Calculated properties

- InGaZnO4 in the amorphous state, O atom (bonded to 4 In at 2.09 to 2.32 Å), non-defective cell, melt-quench realization 8: r2SCAN with semicore states (remark: such values missed their lab check; a learned potential made the glass) NQCC C_Q for ¹⁷O -1.99 MHz